Simulation summary

Pt5Sn in Cmmm | DFT (r2SCAN) | density of states within about 0.4 eV of the Fermi level: 0.753 states/eV per atom